solid Cu2(C9H19N2O)2 (C9H19N2O has SMILES CCOC(=NC(C)C)[N-]C(C)C), molecular crystal, space group P21/c, 2 formula units per primitive cell
functional: r2SCAN-D4//rev-vdW-DF2
remark: the same calculation in rev-vdW-DF2 missed its lab check on differences between like compounds; melting and decomposition are ignored; this method overstates metal-organics' vapor pressures, on average over tenfold; a very soft mode may overstate the entropy and pressure
vapour pressure at 100 °C expressed as log₁₀(p/Pa): 1.2

gas-phase protonolysis Zr(N(CH$_{3}$)$_{2}$)4 + N$_{2}$H$_{4}$ → Zr(N(CH$_{3}$)$_{2}$)3(NH$_{2}$NH) + HN(CH$_{3}$)$_{2}$
functional: transition-state theory with Eckart tunneling on PW6B95-D3(BJ)//ωB97X-D3(BJ)
remark: the same calculation in ωB97M-V missed its lab check on rates; overstated, as the saddle lies below the reactants
base-10 logarithm of the limiting high-pressure rate constant k$_{∞}$ in cm³ molecule⁻¹ s⁻¹ at 100 °C: -14.4
base-10 logarithm of the limiting high-pressure rate constant k$_{∞}$ in cm³ molecule⁻¹ s⁻¹ at 200 °C: -14.6
base-10 logarithm of the limiting high-pressure rate constant k$_{∞}$ in cm³ molecule⁻¹ s⁻¹ at 300 °C: -14.6
base-10 logarithm of the limiting high-pressure rate constant k$_{∞}$ in cm³ molecule⁻¹ s⁻¹ at 400 °C: -14.6

AlP (F-43m) with S on 6.25% of the P sites (1.5×10²¹ cm⁻³), periodic array of neutral dopants, at the undoped r2SCAN lattice, no spin-orbit coupling
functional: TASK on r2SCAN geometries
remark: the same calculation in HSE06 missed its lab check
calculated change in the gap between the host-like VBM and CBM on doping: -0.007 eV

zinc selenide (ZnSe) [F-43m], copper on the zinc sublattice at the Se-core 30° Shockley partial dislocation, Burgers vector 1/6⟨112⟩, line along ⟨110⟩, glide plane (111), lowest core structure found, one defect per 16.0 Å of line
functional: dielectric-dependent r2SCAN hybrid on r2SCAN geometries
remark: the same calculation in r2SCAN missed its lab check in Si; only the best place tried, as it's hardly bound or is repelled; the core shifts or is rebuilt, so it depends on the defects' spacing; includes the potential of a charged line, which depends on the cell
E$_{b}$ to the dislocation (E$_{b}$ > 0 attractive), E$_{F}$ at midgap, q$_{core}$ = +1, q$_{bulk}$ = -1: -0.08 eV

amorphous ternary oxide containing indium and gallium in a mole ratio of 1 to 2, Ga atom (neighbours O at 1.86, 1.89 and 1.92 Å; nearest metal Ga at 3.03 Å; 1.66 Å from the defect) with the most spin in its sphere at an O vacancy with one H 3.7 Å away (charge 0; as H on metal; the missing O was bonded to 3 Ga; the metals nearest to the vacant site are Ga at 1.7 Å, In at 2.2 Å, In at 2.3 Å, In at 3.0 Å and Ga at 3.4 Å)
functional: LAK on r2SCAN geometries
remark: not checked against measurements; a learned potential made the glass; the isotropic part lacks core polarization; this form is never the stable one in HSE06
a$_{iso}$ for ⁶⁹Ga: 2053 MHz
smallest-magnitude ⁶⁹Ga A-tensor principal value: 1983 MHz
principal ⁶⁹Ga hyperfine coupling constant of intermediate magnitude: 1987 MHz
⁶⁹Ga hyperfine tensor eigenvalue of greatest magnitude: 2189 MHz

wurtzite ZnO [P63mc], Ag on Zn's site next to Na on Zn's site, in its lowest form at each charge
functional: HSE
remark: it may have changed its form; not checked against measurements
formation enthalpy change of the defect in charge state -1 with +2% equibiaxial strain in the (001) plane, Fermi energy at the valence-band edge: -335 meV

Zr$_{2}$Al$_{2}$O$_{7}$ glass, reaction Al-O + HCl → Al-Cl + H-O of one molecule with one Al-O bond, at one 1.81 Å bond picked as typical, with the attacked Al bonded to 5 O, and the leaving O to 1 Al and 2 Zr at angles of 101° and 125° to the bond
functional: rev-vdW-DF2 on r2SCAN+rVV10 geometries
remark: the same calculation in r2SCAN+rVV10 missed its lab check on reaction energies; a learned potential made the glass; other bonds change too; the search is unsure in glasses with a metal; the molecule falls apart with no barrier; the attacked bond doesn't fully break
net reaction energy E$_{rxn}$ (reference: molecule in vacuum and empty glass matrix, negative values favorable): 1.77 eV

the gas-phase protolysis IrF6 + PH3 → Ir(PH2)F5 + HF
functional: PW6B95-D3(BJ)//ωB97X-D3(BJ)
remark: the same calculation in ωB97M-V missed its lab check on activation energies; strong spin-orbit coupling is left out
enthalpy of TS 2 of 2 at 298 K relative to the separated reactants, quartet surface: 22.6 kJ mol⁻¹

the reaction HCOOH* → CHOH* + O* on Ru(0001) precovered with 1.3 chd per nm², 1.59 nm² cell, chd: 1,3-cyclohexadiene
functional: r2SCAN+rVV10//rev-vdW-DF2
remark: the same calculation in rev-vdW-DF2 missed its lab check on clean surfaces' barriers; an adsorbed state may be short-lived; the search may have missed a lower arrangement of the layer
E$_{TS}$ − E(separately adsorbed products): 1.48 eV

gas-phase dissociative ionization e⁻ + B(NMe2)2 → B(NMe2) + NMe2⁺ (rearranged) + 2 e⁻
functional: ωB97M-V//ωB97X-D3(BJ)
remark: not checked against measurements
reaction threshold energy from thermochemistry at 0 K: 8.91 eV

bare Ti(0001) substrate, ordered monolayer of the phosphonic acid C4H11O3P (R-PO(OH)2 → RPO3H* + ½ H2, R = butyl), 3.37 molecules per nm², 1 per cell
functional: BEEF-vdW on rev-vdW-DF2 geometries
remark: not checked against measurements; r2SCAN+rVV10's magnetism here may be an artefact
substrate work function before coating: 4.53 eV

amorphous In-Ga-Zn-O (In:Ga:Zn = 1:1:2), Ga atom (neighbours O at 1.82, 1.83, 1.85 and 1.85 Å; nearest metal Zn at 2.99 Å), defect-free, quenched sample 8
functional: r²SCAN
remark: not checked against measurements; a learned potential made the glass
initial-state Ga 1s core-level shift (CLS) from the mean Ga binding energy in the defect-free film: -0.33 eV

interstitial N near the interface of amorphous Al2O3 on amorphous InGaZnO4, 1.1 Å into the amorphous InGaZnO4 from interface 1, bonded to 1 Ga + 2 O at charge +3, bonded to 1 Al + 1 Ga + 1 O + 1 Zn at charge -1
functional: HISS
remark: one site in one model; the glass itself may hold the carrier; the same calculation in HSE06 missed its lab check
thermodynamic charge-state transition energy (+1/0) measured from the valence band top of amorphous InGaZnO$_{4}$: 2.71 eV
thermodynamic charge-state transition energy (0/-1) measured from the valence band top of amorphous InGaZnO$_{4}$: 3.06 eV

aqueous In-P scission with OH⁻ as the etching species (In(OH)$_{2}$(H$_{2}$O)-PH$_{2}$ cluster for InP), no further explicit waters, etchant at 1 mol/L, hydrolysis
functional: B3LYP-D4/C-PCM
remark: this method missed its lab check; the metal has fewer neighbors than in many solids, so may react far more easily than its film; the metal may hold too few waters; with so few waters the barrier may be far off; ωB97M-V's barriers on metals are below measured ones
Gibbs energy change at 25 °C on going from the structure at the foot of the ωB97M-V barrier to the one at its top: 121.2 kJ mol⁻¹

V_O near the a-Al$_{2}$O$_{3}$/β-Ga$_{2}$O$_{3}$(-201) interface, 3.4 Å into the amorphous Al2O3 from interface 1, at a site bonded to 3 Al
functional: HSE
remark: one site in one model; shallow levels aren't counted; a lower structure may be missing
stable charge state at E$_{F}$ = VBM of β-Ga$_{2}$O$_{3}$: 2 e
stable charge state q for E$_{F}$ at conduction-band minimum of β-Ga$_{2}$O$_{3}$: 0.00 e

monoclinic HfO$_{2}$(001) slab confined between the (001) faces of two Ti$_{3}$AlC electrodes, interstitial H (1.8 Å into the monoclinic HfO2(001) from the electrode's outer plane; nearest its centre are H at 0.0 Å, Ti at 2.0 Å and Hf at 2.1 Å) in a stack
functional: PBEsol on r2SCAN geometries
remark: atoms' shifts narrowly missed their lab check; one small model of the interface; the stack's own moments are left out
initial-state O 1s BE with the defect minus that without it, for one atom 3.7 Å from the defect center: -0.12 eV
defect-induced ΔE$_{B}$(Hf 4f) (initial state, averaged over 2 atoms 3.7 Å from the defect center): -0.04 eV

2H-aluminum nitride, Si$_\text{Al}$-Sc$_\text{Al}$ complex, in its lowest form at each charge
functional: DD-r2SCAN
remark: not checked against measurements
lowest principal value of the force dipole tensor at defect charge q = 0 (positive when it dilates the crystal): 6.3 eV
intermediate eigenvalue of the elastic dipole tensor in charge state 0 (positive for lattice expansion): 7.6 eV
largest principal value of the elastic dipole tensor in charge state 0 (positive for lattice expansion): 9.9 eV

CH2C(C)CH2 adsorbed on Al/Cu-terminated η2-CuAl(001) (axes b < c < a)
functional: RPBE//rev-vdW-DF2
remark: the same calculation in rev-vdW-DF2 missed its lab check
formation energy w.r.t. CH$_{4}$(g) + H$_{2}$(g): 5.50 eV

anatase TiO$_{2}$:Ga (2 Ga replacing Ti, 1 O vacancy, 24-formula-unit cell), lowest arrangement found, stress-free, space group Pm, the ideal anatase cell's axes a ≤ b
functional: r2SCAN+rVV10
remark: not checked against measurements
cell length a: 3.748 angstrom
b lattice parameter: 3.795 angstrom
unit cell parameter c: 9.639 angstrom
volume per formula unit: 34.28 Å^3
max. cell-angle deviation from 90°: 0.2 degrees

Nb$_{3}$B$_{4}$ [Immm]
functional: r²SCAN
remark: not checked against measurements
Nb p-orbital share of the PDOS at E$_{F}$: 1 %
Nb d contribution to the projected density of states at the Fermi level: 84 %
B-s fraction of the projected DOS at the Fermi energy: 1 %
B p-orbital share of the PDOS at E$_{F}$: 14 %

amorphous ternary oxide containing indium and gallium in a mole ratio of 2 to 1, In atom (with a share of the trapped electrons; neighbours O at 2.10, 2.21, 2.24, 2.29 and 2.37 Å; nearest metal Ga at 3.10 Å; 2.06 Å from the defect) at an O vacancy (charge 0; the missing O was bonded to 2 In and 1 Ga; nearest metals In at 1.9 Å, In at 2.1 Å, Ga at 2.2 Å, In at 3.6 Å and In at 3.6 Å)
functional: r²SCAN
remark: not checked against measurements; a learned potential made the glass; it may ionize in a larger cell; with the core hole its sign may differ
initial-state In 1s core-level shift (CLS) from the mean In binding energy in the defect-free film: 0.58 eV
defect-induced initial-state shift in the In 1s binding energy of the same atom: 0.39 eV

H-covered GaP(001)-2×2, neutral Se atom on P's site, one H on each dimer, 1.18 nm² cell
functional: r2SCAN+rVV10
remark: this method missed its lab check; includes a rearrangement of the surface
segregation energy from the ninth atomic layer to the top atomic layer (a covered site) (negative if favourable): -0.56 eV
segregation energy from the ninth atomic layer to the top atomic layer (a threefold site next to one anion) (negative if favourable): -1.19 eV

monoclinic zirconia, O$_\text{i}$ center, net spin 0 μB at charge 0 and 1 μB at charge -1
functional: HISS
remark: a lower electronic state was found; one charge is never the lowest (negative U); one vibration describes it poorly; from an extrapolated curve; such barriers missed their lab check, and real ones can be far lower
classical thermal barrier for electron capture from the 1D configuration-coordinate model, starting charge state 0: 0.23 eV
Marcus activation energy for electron capture by the defect in charge state 0: 0.11 eV

amorphous InGaZnO$_{4}$ with a surface OH density of 6.9 nm⁻², band of the O-H stretch of weakly hydrogen-bonded OH bonded to Ga and W (one mode per cell) at the reacting site before the step O-WF5* + H2O → O-WF4(OH)* + HF (earlier: WF6 binds at O-H and loses F as HF), 1.2 nm² cell
functional: rev-vdW-DF2
remark: one small patch, and a learned potential made the glass
d$_{avg}$ of the bonds involved in the stretching mode: 0.982 angstrom